DFT results

Neutral Mg on the Sc site in HfSc2Mg in P4/mmm (48-site supercell) was studied in optB88-vdW, where its DOS near EF (about ±0.4 eV) equals 1.050 states/eV per atom. AgZnCuY3 in I4/mmm was studied in DFT (PBEsol), where its DOS near EF (about ±0.4 eV) equals 0.863 states/eV per atom, its Hill shear modulus equals 33.27 GPa, its Young's modulus (Voigt–Reuss–Hill average) equals 86.76 GPa, its maximum phonon frequency at Γ (simulation cell) equals 161.1 cm^-1, its Poisson's ratio νH in the Hill approximation equals 0.304 and its longitudinal wave speed cL in a polycrystal equals 4.285 km s⁻¹. Within DFT (r2SCAN), a neutral Al-on-Ni antisite (site 3 of 5) in Ni14GaAl in P4/mmm (32-atom cell) is found to have a DOS near EF (about ±0.4 eV) of 0.911 states/eV per atom, a spin polarization near the Fermi level of -61.24 %, a total magnetic moment per cell of 14.67 μ_B and a largest on-site spin moment of 0.857 μ_B. Within hybrid DFT (HSE06), a neutral O-site vacancy (site 1 of 8) in TiNb2HfO8 in Pm (24-site supercell) (remark: doubtful: the average over energy may be far from the value at the Fermi level itself, and can even change the other way) is found to have a DOS near EF (about ±0.4 eV) of 0.199 states/eV per atom. La substituting for Ba (9-fold site) in Ba3MnSb2O6 in P-3 (1 in 9) was studied in DFT (r2SCAN), where its DOS near EF (about ±0.4 eV) equals 0.159 states/eV per atom, its spin polarization near the Fermi level equals 18.66 %, its total magnetic moment per cell equals 14.16 μ_B and its largest on-site spin moment equals 4.218 μ_B. PdCaAs in Amm2 was studied in DFT (PBEsol), where its DOS near EF (about ±0.4 eV) equals 0.444 states/eV per atom. Rh substituting for Co in Co2La in Fd-3m (6.25% Rh doping) was studied in hybrid DFT (HSE06), where its DOS near EF (about ±0.4 eV) equals 0.476 states/eV per atom, its spin polarization near the Fermi level equals -20.61 %, its total magnetic moment per cell equals 11.63 μ_B and its largest on-site spin moment equals 1.382 μ_B. Y4SiGeTe2 in P2/m was studied in TASK, where its DOS near EF (about ±0.4 eV) equals 0.076 states/eV per atom. Within r2SCAN+D3(BJ)-ATM, Ag2La3 in Fmmm is found to have a DOS near EF (about ±0.4 eV) of 1.079 states/eV per atom. A neutral Sn-site vacancy (site 3 of 3) in HgSn5Se6 in C2/m (36-site supercell) was studied in hybrid DFT (HSE06), where its DOS near EF (about ±0.4 eV) equals 0.258 states/eV per atom. Within DFT (PBEsol), MgZn6Ga2 in Immm is found to have a DOS near EF (about ±0.4 eV) of 0.333 states/eV per atom. ScHf3As2 in P-4m2 was studied in DFT (LDA) (remark: doubtful), where its DOS near EF (about ±0.4 eV) equals 0.634 states/eV per atom. Neutral Si on the Co site in AlCo2Si in Fm-3m (32-site supercell) was studied in DFT (r2SCAN), where its DOS near EF (about ±0.4 eV) equals 0.209 states/eV per atom, its spin polarization near the Fermi level equals 41.49 %, its total magnetic moment per cell equals 9.864 μ_B and its largest on-site spin moment equals 0.800 μ_B. Within DFT (PBEsol), Pt substituting for Ni in nickel monoaluminide in I4_1/amd (1/18 substitution) is found to have a DOS near EF (about ±0.4 eV) of 0.275 states/eV per atom. Neutral Sc on the Hf site in Co4Hf2ScSi4 in C2/m (33-site supercell) was studied in r2SCAN+rVV10, where its DOS near EF (about ±0.4 eV) equals 0.605 states/eV per atom. A neutral Se-site vacancy (site 4 of 4) in Pt2SnTiSe8 in C2/m (24-site supercell) was studied in rev-vdW-DF2, where its DOS near EF (about ±0.4 eV) equals 0.265 states/eV per atom. Within DFT (r2SCAN), Al substituting for Co in D019 WCo3 in P63/mmc (1 in 18) is found to have a DOS near EF (about ±0.4 eV) of 0.615 states/eV per atom, a spin polarization near the Fermi level of 6.68 %, a total magnetic moment per cell of 8.099 μ_B and a largest on-site spin moment of 1.009 μ_B. Within r2SCAN+SOC, neutral Ge on the Pd site in PdPt2Ge in Fmmm (32-site supercell) is found to have a DOS near EF (about ±0.4 eV) of 0.396 states/eV per atom. Al substituting for Si (site 1 of 2) in Ni4Ca3Si4N3 in I4/mmm (25% Al doping) was studied in DFT (LDA), where its DOS near EF (about ±0.4 eV) equals 0.286 states/eV per atom. Ta substituting for Zr (17-fold site) in CoZr5Sb3 in P6_3/mcm (1/20 substitution) was studied in DFT (LDA), where its DOS near EF (about ±0.4 eV) equals 0.713 states/eV per atom. Hf5Te8 in C2/m was studied in DFT (PBEsol), where its DOS near EF (about ±0.4 eV) equals 0.455 states/eV per atom. Co6Ti5Sc in C2/m was studied in DFT (PBEsol), where its DOS near EF (about ±0.4 eV) equals 1.035 states/eV per atom, its spin polarization near the Fermi level equals 10.22 % and its largest on-site spin moment equals 0.688 μ_B. Ga substituting for B in Pt6YB2 in P-31m (1/6 substitution) was studied in hybrid DFT (HSE06), where its DOS near EF (about ±0.4 eV) equals 0.242 states/eV per atom. Within hybrid DFT (HSE06), a neutral Mn vacancy in TaNbMoMn in F-43m (32-atom cell) is found to have a DOS near EF (about ±0.4 eV) of 0.562 states/eV per atom.